Computed values

Calculations on C on Si's site near the interface of nitrided SiO2 on 4H-SiC(11-20) (3.7 Å into the 4H-SiC from interface 2, at a site bonded to 4 C) with HSE06 hybrid DFT (remark: one site in one model; shallow levels aren't counted) yield a charge state of lowest formation energy for E_F from E_v to E_c of 4H-SiC of 0.00 e.